First-principles data

According to r2SCAN, a (110) slab of tetragonal MnAu2 (space group I4/mmm) (MnAu2-terminated, with MnAu2 beneath) has a Mn magnetic moment (topmost sites, within atomic spheres) of 4.33 Bohr magnetons.
According to r2SCAN, a (001) slab of monoclinic Ba2SrIrO6 (space group C2/m) (terminated by half a layer of Sr, with O beneath) has an Ir magnetic moment (topmost sites, within atomic spheres) of 1.08 Bohr magnetons.
According to r2SCAN+U, the (010) surface of Ca2MnWO6 (space group P21/c) (ending in O over O) has a Mn magnetic moment (topmost sites, within atomic spheres) of 3.97 Bohr magnetons.
According to r2SCAN, the (331) surface of PuO2 (space group Fm-3m) (ending in O over Pu) has a Pu magnetic moment (topmost sites, within atomic spheres) of 3.51 Bohr magnetons.
According to r2SCAN+U, a (001) slab of monoclinic Sr2CrMoO6 (space group C2/m) (terminated by half a layer of Cr, with O beneath) has a Cr magnetic moment (topmost sites, within atomic spheres) of 2.05 Bohr magnetons and a Mo magnetic moment (topmost sites, within atomic spheres) of 0.43 Bohr magnetons.
At the r2SCAN level, a (010) slab of orthorhombic CuGa2O(SeO3)3 (space group Pmna) (terminated by half a layer of O, with Se, Ga, 2 O, half a layer of O and O beneath) shows a Cu magnetic moment (topmost sites, within atomic spheres) of 0.65 Bohr magnetons.
According to r2SCAN+rVV10, the (10-10) surface of Rb3Nb2Br9 (space group P63/mmc) (ending in Br over half a plane of Rb and 4 Br) has a Nb magnetic moment (topmost sites, within atomic spheres) of 0.60 Bohr magnetons.
According to r2SCAN, a (100) slab of monoclinic EuMoO4F (space group P21/c) (O-terminated, with half a layer of O, Mo, O and O beneath) has a Eu magnetic moment (topmost sites, within atomic spheres) of 5.93 Bohr magnetons.